Simulation summary

Q: What does r²SCAN+rVV10 give for a Sn atom (in C6H18N3Sn; bonded to 3 N, and to O of the surface) of the adsorbed product of the step O-H* + Sn(NMe2)4 → O-Sn(NMe2)3* + HNMe2 on bixbyite (Ia-3) In2O3 with a hydroxylated (111) face carrying bridging OH at an areal density of 3.4 nm⁻² (0.56 nm⁻² coverage) (remark: the product may have lower forms)?
A: The min. Sn-N bond distance is 2.03 angstrom, the Sn-N bond length (max) is 2.11 angstrom, the bond length between adsorbate Sn and surface O is 1.92 angstrom and the height above the topmost non-hydrogen atom of the adsorbate-free surface is 1.6 angstrom.